Calculated properties

| Crystal | Symmetry | Theory | Average distance d$_{avg}$ from Se to the 3 nearest atoms [Å] | Average distance d$_{avg}$ from S to the 3 nearest atoms [Å] |
|---|---|---|---|---|
| Cr2Ga2Se5S | Cm | r2SCAN+rVV10 | 2.490 | 2.365 |